Computed values

wurtzite GaN, Li-Sc pair (LiGa–ScGa), charge 0, spin 1, about Cs symmetry, nucleus: Ga with 4 N at 1.93 to 1.95 Å, 1.95 Å from the atom with the most spin, mean of 2 alike; PBEsol on HSE06 geometries (remark: the isotropic part lacks core polarization); isotropic ⁶⁹Ga hyperfine coupling a -36.9 MHz; axial ⁶⁹Ga hyperfine coupling b (A∥ = a + 2b) 1.10 MHz